Simulation summary

Calculations on Co2ZnAgF8 in Cmmm with r²SCAN+U yield a 4d orbital population per Ag atom (occupied states) of 9.4, an Ag 4d-band center vs. VBM (occupied states) of -2.64 eV, a 3d orbital population per Zn atom (occupied states) of 10, a Zn 3d-band center vs. VBM (occupied states) of -3.93 eV, a 3d orbital population per Co atom (occupied states) of 7.1 and a Co 3d-band center vs. VBM (occupied states) of -2.43 eV. With r²SCAN+rVV10, we obtain for C30H22Cl2N2O4Pt in P-1 a 2p orbital population per C atom (occupied states) of 2.7, a C 2p-band center vs. VBM (occupied states) of -5.32 eV, a 2p orbital population per O atom (occupied states) of 4.3, an O 2p-band center vs. VBM (occupied states) of -4.75 eV, a 3p orbital population per Cl atom (occupied states) of 5.5 and a Cl 3p-band center vs. VBM (occupied states) of -2.31 eV. Calculations on ZnCu2PdTi in P2_1/m with DFT (r2SCAN) yield a 3d orbital population per Ti atom (occupied states) of 3.0, an occupied Ti 3d band centre relative to EF of -2.34 eV, a 4d orbital population per Pd atom (occupied states) of 9.3, an occupied Pd 4d band centre relative to EF of -3.87 eV, a 3d orbital population per Cu atom (occupied states) of 9.7 and an occupied Cu 3d band centre relative to EF of -3.49 eV. Calculations on InAu5Ba12 in Immm with DFT (r2SCAN) yield a 5p orbital population per Ba atom (occupied states) of 6.0, an occupied Ba 5p band centre relative to EF of -14.45 eV, a 5d orbital population per Au atom (occupied states) of 9.8, an occupied Au 5d band centre relative to EF of -4.54 eV, a 5s orbital population per In atom (occupied states) of 1.7 and an occupied In 5s band centre relative to EF of -4.76 eV. Calculations on Sn2Ti6P in P-62m with DFT (r2SCAN) yield a 3d orbital population per Ti atom (occupied states) of 3.0, an occupied Ti 3d band centre relative to EF of -1.50 eV, a 5s orbital population per Sn atom (occupied states) of 1.4, an occupied Sn 5s band centre relative to EF of -8.15 eV, a 5p orbital population per Sn atom (occupied states) of 3.2 and an occupied Sn 5p band centre relative to EF of -2.91 eV. Calculations on InYBa2O5 in Cmc2_1 with DFT (r2SCAN) yield a 5p orbital population per Ba atom (occupied states) of 5.9, a Ba 5p-band center vs. VBM (occupied states) of -10.44 eV, a 4d orbital population per Y atom (occupied states) of 1.3, an Y 4d-band center vs. VBM (occupied states) of -1.72 eV, a 5s orbital population per In atom (occupied states) of 0.6 and an In 5s-band center vs. VBM (occupied states) of -4.45 eV. Calculations on KMnInBr4 in P21/m with r²SCAN+U+rVV10 yield a 5p orbital population per In atom (occupied states) of 0.8, a 4p orbital population per Br atom (occupied states) of 5.6 and a Br 4p-band center vs. VBM (occupied states) of -2.05 eV. Calculations on LaMn3Ga4O12 in Im-3 with r²SCAN+U yield a 5d orbital population per La atom (occupied states) of 1.1, a La 5d-band center vs. VBM (occupied states) of -2.65 eV, a 4f orbital population per La atom (occupied states) of 0.2, a La 4f-band center vs. VBM (occupied states) of -1.60 eV, a 3d orbital population per Mn atom (occupied states) of 4.9 and a Mn 3d-band center vs. VBM (occupied states) of -2.93 eV. Calculations on Bi2CdF12 in P-1 with r²SCAN+rVV10 yield a 2p orbital population per F atom (occupied states) of 5.6 and a F 2p-band center vs. VBM (occupied states) of -1.22 eV. With DFT (r2SCAN), we obtain for SnRh5Sc2B2 in P4/mbm a 5p orbital population per Sn atom (occupied states) of 2.8, an occupied Sn 5p band centre relative to EF of -4.18 eV, a 2p orbital population per B atom (occupied states) of 2.5 and an occupied B 2p band centre relative to EF of -4.52 eV. Calculations on K2FrAt3 in P-3m1 with r²SCAN+rVV10 yield a 3p orbital population per K atom (occupied states) of 6.0, a K 3p-band center vs. VBM (occupied states) of -12.64 eV, a 6p orbital population per At atom (occupied states) of 5.7 and an At 6p-band center vs. VBM (occupied states) of -0.56 eV. Calculations on In5NbTi4 in P4/mmm with DFT (r2SCAN) yield a 5p orbital population per In atom (occupied states) of 2.4 and an occupied In 5p band centre relative to EF of -3.20 eV. Calculations on Zr2Te4O11Cl2 in P-1 with r²SCAN+rVV10 yield a 3p orbital population per Cl atom (occupied states) of 5.6, a Cl 3p-band center vs. VBM (occupied states) of -1.17 eV, a 2p orbital population per O atom (occupied states) of 5.0 and an O 2p-band center vs. VBM (occupied states) of -2.66 eV. Calculations on SnRh6Sc5 in Immm with DFT (r2SCAN) yield a 5p orbital population per Sn atom (occupied states) of 2.9 and an occupied Sn 5p band centre relative to EF of -4.11 eV. Calculations on La2Zn2O5 in Pnma with DFT (r2SCAN) yield a 5d orbital population per La atom (occupied states) of 1.2, a La 5d-band center vs. VBM (occupied states) of -3.77 eV, a 4f orbital population per La atom (occupied states) of 0.2, a La 4f-band center vs. VBM (occupied states) of -2.75 eV, a 3d orbital population per Zn atom (occupied states) of 9.9 and a Zn 3d-band center vs. VBM (occupied states) of -5.72 eV. With DFT (r2SCAN), we obtain for Rh5Zr2Sb in Pbam a 5p orbital population per Sb atom (occupied states) of 3.3 and an occupied Sb 5p band centre relative to EF of -5.00 eV.